Formula & System & Theory & Y–Cl interatomic distance (central atom to ligand) [Å] & d(Y–N) [Å] & Smallest angle subtended at yttrium by two bonded chlorine atoms [°] & Maximum Cl-Y-Cl angle [°] & Smallest ∠(Cl–Y–N) [°] & Largest chlorine–yttrium–nitrogen bond angle [°] \\
\hline
gaseous YCl3(py)⁻ & doublet, anion of: trichloro(pyridine)yttrium & ωB97X-D3(BJ) & 2.507 & 2.234 & 110 & 114 & 106 & 109 \\